DFT results

formula & system & functional & remark & ⁷¹Ga quadrupole coupling constant (C_Q) [MHz] \\
\hline
amorphous InGaZnO$_{4}$ with a low mass density of 5.53 g cm⁻³ & Ga atom (bonded to 4 O; 3.98 Å from the defect) at an O vacancy holding one H (charge +1; as H on metal; the missing O was bonded to 1 In, 1 Ga and 1 Zn; nearest metals Zn at 1.9 Å, In at 2.1 Å, Ga at 2.7 Å, Zn at 3.4 Å and Zn at 3.4 Å) & HSE06 on r²SCAN geometries & such values missed their lab check; a learned potential made the glass; includes a lasting rearrangement of the glass & 17.8 \\